Simulation summary

When tetragonal SrTi$_{2}$ZrO$_{6}$ (P4/mmm) is calculated with MACE-MPA-0 (machine-learned potential) (remark: without LO-TO splitting), the highest phonon wavenumber at q = 0 (without LO–TO splitting) is 765 cm⁻¹.
We ran LDA on trigonal InAl$_{2}$As$_{3}$ (P3m1) (uniaxial strain ε = +2.4% along [0001]) (remark: without LO-TO splitting) and found that its highest phonon wavenumber at q = 0 (without LO–TO splitting) is 359 cm⁻¹.
When PbAl7 (R-3m) is calculated with PET-MAD-S 1.6 (machine-learned potential) (remark: without LO-TO splitting), the highest phonon wavenumber at q = 0 (without LO–TO splitting) is 359 cm⁻¹.
We ran PET-OMat-S (machine-learned potential) on MnNiP2 (P-3m1) (remark: without LO-TO splitting) and found that its highest phonon wavenumber at q = 0 (without LO–TO splitting) is 334 cm⁻¹.
We ran PBE on an isolated sheet of platinum diselenide (both in-plane lattice constants changed by +2%) (remark: without LO-TO splitting) and found that its highest phonon wavenumber at q = 0 (without LO–TO splitting) is 220 cm⁻¹.
We ran SevenNet-0 (machine-learned potential) on rhombohedral GaB$_{4}$P$_{4}$As (R3m) (remark: without LO-TO splitting) and found that its highest phonon wavenumber at q = 0 (without LO–TO splitting) is 681 cm⁻¹.
We ran PBE on trigonal CdMgS$_{2}$ (P3m1) (remark: without LO-TO splitting) and found that its highest phonon wavenumber at q = 0 (without LO–TO splitting) is 314 cm⁻¹.
We ran PET-MAD-S 1.6 (machine-learned potential) on monoclinic TiNb$_{2}$TaC$_{4}$ (P2/m) (uniaxial strain ε = +2.4% along [010]) (remark: without LO-TO splitting) and found that its highest phonon wavenumber at q = 0 (without LO–TO splitting) is 661 cm⁻¹.